crystal; symmetry; method; Hill-averaged shear modulus G_H [GPa]; Young's modulus (Voigt–Reuss–Hill average) [GPa]; elastic stiffness c11 [GPa]; elastic stiffness c12 [GPa]; elastic stiffness c44 [GPa]; Poisson's ratio (Hill)
Rb2TaCl6; Fm-3m; PET-MAD-S 1.6 (machine-learned potential); 8.31; 20.92; 21.79; 10.83; 10.98; 0.259